First-principles data

formula; symmetry; functional; result
Y2VO5; P212121; HSE06; calculated band gap 2.72 eV
Sc2HfSe4; C2/m, no. 12; r²SCAN; "absorption of a small sphere in water (400 to 700 nm) 11 μm²/μm³; absorption of a small sphere in water (700 to 1350 nm) 10 μm²/μm³"